{"formula": "hydroxylated (101) face of α-cristobalite SiO2 with 4.9 OH nm⁻² present as single silanols", "case": "band of the antisymmetric C-H stretch of CH3 bonded to N (the lower in wavenumber of 2 such; 3 modes per cell) at the reacting site after the step O-SiMe3* + Sn(NMe2)4 → O-Sn(NMe2)3* + SiMe3(NMe2) (earlier: SiMe3(NMe2) binds at O-H and loses NMe2 as HNMe2), 1.6 nm² cell", "xc": "DFT-PBEsol", "remark": "not checked against measurements; the product may have lower forms; rough, from few k-points", "infrared intensity (per cell, summed over both in-plane directions) [km/mol]": 67}